First-principles data

1. InAlN (In fraction 0.1875)/AlGaN (Al fraction 0.9375) on a (0001) GaN substrate: HSE06 + spin-orbit coupling conduction-band edge of Al0.9375Ga0.0625N above that of In0.1875Al0.8125N 0.951 eV, computed band gap Eg of In0.1875Al0.8125N 3.668 eV, computed band gap Eg of Al0.9375Ga0.0625N 4.930 eV
2. GaSb/InAs on InAs(001): HSE06 + spin-orbit coupling conduction-band edge of InAs above that of GaSb -0.899 eV, valence-band edge of GaSb above that of InAs 0.589 eV, computed band gap Eg of GaSb 0.610 eV, computed band gap Eg of InAs 0.300 eV [experimental value: the interface of GaSb with InAs: conduction band offset = 0.88 eV (in size), valence band offset = 0.52 eV (in size)]
3. InAsSb (Sb fraction 0.75)/InAlSb (In fraction 0.625) on a (001) InAs0.25Sb0.75 substrate: HSE06 + spin-orbit coupling (remark: a layer has next to no gap) conduction-band edge of In0.625Al0.375Sb above that of InAs0.25Sb0.75 0.712 eV, valence-band edge of InAs0.25Sb0.75 above that of In0.625Al0.375Sb 0.055 eV, computed band gap Eg of InAs0.25Sb0.75 -0.051 eV, computed band gap Eg of In0.625Al0.375Sb 0.715 eV
4. Ge/AlGaAs (Al fraction 0.875) on a (110) Ge substrate: HSE06 + spin-orbit coupling (remark: this method failed a lab check: barrier for electrons) conduction-band edge of Al0.875Ga0.125As above that of Ge 0.075 eV
5. GaAs/InAlP (In fraction 0.9375) on a (001) Al0.4375Ga0.5625As substrate: HSE06 + spin-orbit coupling conduction-band edge of In0.9375Al0.0625P above that of GaAs -0.062 eV, valence-band edge of GaAs above that of In0.9375Al0.0625P 0.347 eV, computed band gap Eg of GaAs 1.290 eV, computed band gap Eg of In0.9375Al0.0625P 1.575 eV
6. In0.0625Al0.9375As0.1875Sb0.8125/Al0.1875Ga0.8125As0.9375Sb0.0625 on a (001) InP substrate: HSE06 + spin-orbit coupling conduction-band edge of Al0.1875Ga0.8125As0.9375Sb0.0625 above that of In0.0625Al0.9375As0.1875Sb0.8125 -0.549 eV, valence-band edge of In0.0625Al0.9375As0.1875Sb0.8125 above that of Al0.1875Ga0.8125As0.9375Sb0.0625 0.180 eV, computed band gap Eg of In0.0625Al0.9375As0.1875Sb0.8125 1.233 eV, computed band gap Eg of Al0.1875Ga0.8125As0.9375Sb0.0625 0.864 eV
7. SiGe (Ge fraction 0.40625)/SiGe (Ge fraction 0.1875) on a (001) Si0.5Ge0.5 substrate: HSE06 + spin-orbit coupling conduction-band edge of Si0.8125Ge0.1875 above that of Si0.59375Ge0.40625 -0.195 eV, valence-band edge of Si0.59375Ge0.40625 above that of Si0.8125Ge0.1875 0.120 eV, computed band gap Eg of Si0.59375Ge0.40625 0.924 eV, computed band gap Eg of Si0.8125Ge0.1875 0.849 eV
8. KTa0.25Nb0.75O3/PbTiO3 on a (001) KTa0.25Nb0.75O3 substrate: a dielectric-dependent hybrid + spin-orbit coupling (remark: this method failed a lab check: barrier for electrons) conduction-band edge of PbTiO3 above that of KTa0.25Nb0.75O3 0.395 eV
9. YScO3/CaHfO3 on a (001) CaHfO3 substrate: a dielectric-dependent hybrid + spin-orbit coupling (remark: this method failed a lab check: barrier for electrons) conduction-band edge of CaHfO3 above that of YScO3 -0.405 eV
10. Ba0.5Ca0.5Sn0.5Ge0.5O3/SrSn0.25Ti0.75O3 on a (001) NdGaO3 substrate: a dielectric-dependent hybrid + spin-orbit coupling (remark: this method failed a lab check: barrier for electrons) conduction-band edge of SrSn0.25Ti0.75O3 above that of Ba0.5Ca0.5Sn0.5Ge0.5O3 0.486 eV
11. InAs/InAs0.8125P0.1875 on GaSb(001): HSE06 + spin-orbit coupling conduction-band edge of InAs0.8125P0.1875 above that of InAs 0.088 eV, valence-band edge of InAs above that of InAs0.8125P0.1875 0.043 eV, computed band gap Eg of InAs 0.263 eV, computed band gap Eg of InAs0.8125P0.1875 0.393 eV
12. Si0.375Ge0.53125Sn0.09375/Ge on a (110) Ge substrate: HSE06 + spin-orbit coupling conduction-band edge of Ge above that of Si0.375Ge0.53125Sn0.09375 0.056 eV, valence-band edge of Si0.375Ge0.53125Sn0.09375 above that of Ge -0.137 eV, computed band gap Eg of Si0.375Ge0.53125Sn0.09375 0.797 eV, computed band gap Eg of Ge 0.716 eV